Simulation summary

At the PBEsol+D3(BJ) level, ordered AlAs₀.₅Sb₀.₅ (space group R3m, #160) (shear strain of +1.2% between the [0001] and [11̄00] directions) shows an energy relative to the unstrained cell of 0.329 meV/atom and a shear stress of 0.345 GPa.